Be2 N3 P1 (#36) by the RPA on formation and cohesion (on PBEsol's orbitals) -> formation energy by the RPA -1.07 eV per atom, cohesive energy by the RPA 5.11 eV per atom
iron boride Fe$_7$B$_3$ (#186) by DFT (r2SCAN) -> largest atomic moment 2.52 μB, magnetisation 1.97 T, size of the spin polarisation at Fermi level 13 %, lead of parallel spins over the best other order 79 meV per magnetic atom
lanthanum rhodium germanide La$_3$Rh$_4$Ge$_4$ (#71) by DFT (r2SCAN) -> density 8.24 g/cm³, energy above competing phases -17 meV/atom, cohesive energy 5.45 eV/atom, states at Fermi level 0.48 per eV per atom [observed: density = 8.32 g/cm³ (U3Ni4Si4 type)]
NiCo(SeO3)2 (P21/c) by a study of an altermagnet's splitting in HSE06 (with r²SCAN's k-mesh correction) (remark: from a coarse k-mesh) -> mean altermagnetic splitting in HSE06 0.024 eV